Simulation summary

At the optB86b-vdW level, a neutral vacant Hf site (Va_Hf) in Hf₂ZrSe₆ (No. 148) (36 atoms per supercell, pure elements as reference) (remark: doubtful: it includes the strain energy of another functional's geometry) shows a formation energy of 6.79 eV. According to DFT-PBEsol, the (110) surface of BeCo2Si (Fm-3m) (9.4 Å film) has an E_vac − E_F of 5.19 eV. According to DFT-PBEsol, TiMo2WGe8 (Pm) has a density ρ of 8.862 g/cm³, a mean NN distance of 2.586 Å, a unit cell dimension a of 6.375 Å, a lattice constant b of 3.417 Å, a cell length c of 8.643 Å and a β angle of the conventional unit cell of 90.05 degrees. At the rev-vdW-DF2 level, a free-standing 2D crystal of WMoSe₄ (No. 51) (2 ML) shows an E_vac − E_VBM of 5.23 eV. At the PBE0@PBE level, a free-standing 2D crystal of Bi₂Br₃I₃ (No. 8) (2 ML) shows a computed lowest direct bandgap of 3.958 eV. According to DFT-PBE, Ru₃Co₄ (No. 12) has a DOS within ~0.2 eV of E_F of 1.352 states/eV per atom. At the AM05 level, CoPt₂Ni (No. 65) (remark: doubtful: it includes the strain energy of another functional's geometry) shows a ΔH_f of -0.08 eV/atom. At the DFT-PBE level, the vacancy-ordered double perovskite Cs₂TeCl₆(111) surface (18.7 Å thick) shows an E_vac − E_VBM of 6.15 eV. At the rev-vdW-DF2 level, a free-standing 2D crystal of Janus PtSSe (No. 156) (4 ML) shows an energy of cleavage of 0.51 J/m². At the PBE+D3(BJ) level, a sheet of Bi2Te3 (R-3m) (1 layer) shows an energy of cleavage of 0.45 J/m². At the DFT-PBE level, Sn substituting for Ta in HfTaNb2C4 (P4/mmm) (1 in 4) shows a DOS within ~0.4 eV of E_F of 0.313 states/eV per atom. According to MACE-MPA-0 (machine-learned potential), the (11-20) surface of Li2NbBiO6 (R-3) (10.5 Å film) has a surface energy γ of 0.67 J/m². According to SevenNet-0 (machine-learned potential), Au substituting for Rh in B2 FeRh (Pm-3m) (1 in 16) has a substitution energy of 0.84 eV. According to WC, Cd₂AsCl (No. 156) (remark: doubtful: it includes the strain energy of another functional's geometry) has a ΔH_f of -0.32 eV/atom. At the MACE-MPA-0+D3(BJ) (machine-learned potential) level, ZrGe₂Si₃O₁₂ (No. 1) shows a Debye temperature derived from elastic moduli of 360.8 K. At the r2SCAN+D3(BJ) level, the (110) surface of AgGaTe2 (I-42d) (6.7 Å film) shows an EA of 4.42 eV. According to DFT-PBE, SnSiO₄ (No. 5) has a Hill-averaged shear modulus G_H of 14.03 GPa, a modulus of elasticity (Hill average) of 33.37 GPa, an isotropic Poisson ratio (VRH) of 0.190, a longitudinal sound speed in the polycrystalline material of 3.495 km s⁻¹ and a speed of sound (shear waves, polycrystal) of 2.163 km s⁻¹. At the DFT-PBE level, GeSi₃ (No. 6) shows a unit cell dimension a of 6.776 Å, a lattice constant b of 3.914 Å and a cell length c of 9.569 Å. At the DFT-PBE level, the Ni₂AuIn₂(112̄0) surface (No. 156) (8.6 Å thick) (remark: doubtful: it includes the strain energy of another functional's geometry) shows a surface energy γ of 1.09 J/m². At the TPSS level, a substitutional Ag impurity at the Pt site (Ag_Pt) (site 3 of 4) in Pt₄SiGe₃ (No. 6) (25% Ag substitution) shows a DOS within ~0.4 eV of E_F of 0.326 states/eV per atom. According to PET-OMat-S (machine-learned potential), the (001) surface of MgTe (Fm-3m) (17.9 Å film) has a surface energy γ of 0.24 J/m². At the PBE+D3(BJ) level, a substitutional Si impurity at the Ga site (Si_Ga) in InGaSeTe (No. 187) (12.5% Si substitution) shows a unit cell dimension a of 4.051 Å, a cell length c of 16.67 Å, an average distance from the impurity site to the 4 nearest atoms of 2.569 Å and a relative change in volume per atom of -0.040 %. At the DFT-PBEsol level, Ge substituting for B in BPS4 (I-4) (1 in 5) shows a total magnetic moment per cell of 1 μ_B and a maximum local spin moment of 0.156 μ_B. At the DFT-PBEsol level, a substitutional Pb impurity at the Ga site (Pb_Ga) in FeGa (No. 221) (1 in every 16 substituted) shows a substitution energy of 2.41 eV.